Computed values

Calculations on Ca4Te3O (#221) with HSE06 (remark: doubtful: it includes the strain energy of another functional's geometry) yield a ΔE_mix vs. Fm-3m CaO and Fm-3m CaTe of 434.4 meV/atom.